First-principles data

| Formula | System | Functional | Remark | Segregation energy from a substitutional site in bulk MoSi2 (negative if bound) (mean per antisite atom) [eV] |
|---|---|---|---|---|
| Mo substituting for Si at the asymmetric 60° grain boundary (-9 3 4)/(-5 -1 20) in C11b MoSi2 | lowest arrangement found, 6.63 antisite atoms per nm² | RPBE | not checked against measurements; a lower structure may exist | -3.16 |